Compound, Case, Functional, Remark, Result
Ge(001)-(2×1) with all other surface sites capped by Cl, "reaction GeCl4(g) → GeCl3* + Cl* (dissociative adsorption) at the two atoms of one dimer (bare Ge and bare Ge), 2.56 nm² supercell", transition-state theory on HSE06-D3(BJ)//r2SCAN+rVV10 with a ωB97M-V cluster correction, r2SCAN+rVV10 missed its lab check on barriers, "log rate (base 10, s⁻¹ per free site) with the gas at 1 Torr as the initial state, at 300 °C 0.4; log rate (base 10, s⁻¹ per free site) with the gas at 1 Torr as the initial state, at 400 °C 0.6; log rate (base 10, s⁻¹ per free site) with the gas at 1 Torr as the initial state, at 500 °C 0.7; log₁₀ of the first-order rate constant for reaction from the adsorbed state, in s⁻¹, at 300 °C 5.2; log₁₀ of the first-order rate constant for reaction from the adsorbed state, in s⁻¹, at 400 °C 6.3; log₁₀ of the first-order rate constant for reaction from the adsorbed state, in s⁻¹, at 500 °C 7.0"
"amorphous multicomponent oxide with In, Ga and Zn cations in a mole ratio of 1:2:1", "Ga atom (with a share of the trapped electrons; neighbours O at 1.91, 1.92 and 1.93 Å; nearest metal Ga at 2.57 Å; 1.44 Å from the defect) at an O vacancy (charge 0; the missing O was bonded to 1 In and 2 Ga; nearest metals Ga at 1.4 Å, Ga at 1.5 Å, In at 3.3 Å, In at 3.4 Å and Ga at 3.5 Å)", HSE06 on r2SCAN geometries, such values missed their lab check; a learned potential made the glass; includes a lasting rearrangement of the glass, nuclear quadrupole coupling constant C_Q of ⁷¹Ga 25.6 MHz; electric-field-gradient (EFG) asymmetry η 0.81
bare m-ZrO2(-111) surface, "C atom (in C12H10Co2O6; bonded to 3 C and Co) of reacted dicobalt hexacarbonyl tert-butylacetylene (rearranged), adsorbed at an areal density of 0.75/nm²", HSE06 ΔSCF on r2SCAN+rVV10 geometries, not checked against measurements; other products may be lower, core-level C 1s binding-energy shift (relative to C bonded to 2 C and 2 Co in gaseous CCTBA) -0.03 eV
Pd on Ta's site in amorphous Cu50Ta50, mean over sites, PBEsol on r2SCAN geometries, not checked against measurements; a learned potential made the glass; only 2 sites gave a value, substitution energy with bulk Pd and bulk Ta as reference states -0.45 eV
a-In-Ga-O (cation ratio In:Ga = 1:5), "Ga atom (bonded to 4 O; to 5 O without the defect; 3.02 Å from the defect) at an O vacancy (charge +2; the missing O was bonded to 1 In and 2 Ga; nearest metals Ga at 1.7 Å, Ga at 2.3 Å, In at 2.5 Å, Ga at 3.0 Å and Ga at 3.2 Å)", r2SCAN meta-GGA, "not checked against measurements; a learned potential made the glass; without the cell's charged background, about 0.2 eV higher per unit of positive charge; with the core hole its sign may differ", "initial-state ΔBE(Ga 1s) vs. the Ga mean in the defect-free film 0.32 eV; Ga 1s BE shift (initial state only, same atom, defective minus pristine) 0.07 eV"
Cu substituting for W at the coincidence interface of tetragonal WSi2(110) with Si-terminated 3C-SiC(111), "one solute atom per 0.71 nm², matched at 4:9 surface cells, rotated by 0.2°, SiC strained by -1.7% and -2.5%", r2SCAN meta-GGA, "this method missed its lab check; an idealized interface, with no sites tried inside the SiC", "Rice-Wang ΔW_sep per solute, solute retained on the cleaved WSi2 surface (< 0 embrittling) -1.20 eV; W_sep(segregated) − W_sep(clean) per unit area, solute on the WSi2 fracture surface -0.27 J m⁻²"
zinc-blende gallium phosphide, "vacancy–O complex (V_Ga–O_P), charge 0, spin 1, about C3v symmetry, nucleus: Ga with 4 P at 2.36 to 2.39 Å, 2.36 Å from the atom with the most spin, mean of 6 alike", HSE06 hybrid DFT, the isotropic part lacks core polarization, gallium-69 hyperfine parameter along the principal axis of weakest coupling -2.41 MHz; intermediate-magnitude principal value of the ⁶⁹Ga hyperfine tensor -11.8 MHz; ⁶⁹Ga A-tensor eigenvalue of largest magnitude -13.2 MHz
"SiH2I2(ads) → SiHI2(ads) + H(ads) on TiSi2(111) (C54 phase, Si termination, Br precoverage 8.8 nm⁻²)", supercell area of 1.36 nm², rev-vdW-DF2, "the layer has a lower arrangement that the search missed; the barrier may be too high, as the path starts above the reactants' lowest state; the surface itself rearranges; counts from the reactant's rearranged layer; the top may be too high, as its layer is in a higher form than the reactant's; the search may have missed a lower arrangement of the layer; may include a further rebuilding of the surface; the layer is metastable", "Si-H separation at the saddle point for the dissociating bond 2.14 Å; imaginary frequency of the transition state (magnitude, rigid slab) 458 cm-1; q_Bader(ads) at the TS -0.45 e; ZPE correction to Ea,fwd -0.07 eV"